{"formula": "NbCrP", "sg": "P-62m", "xc": "DFT-PBEsol", "calculated band gap [eV]": 0.00}
{"formula": "MoPt4", "sg": "I4/m", "case": "(100) surface, 12.4 Å film", "xc": "HISS", "calculated band gap [eV]": 0.00}
{"formula": "TeP2O6ClF", "sg": "P3", "xc": "DFT (LDA)", "calculated band gap [eV]": 3.81}
{"formula": "In₃Al₂Sb₅", "sg": "I4̄m2", "xc": "r2SCAN+D3(BJ)", "calculated band gap [eV]": 0.79}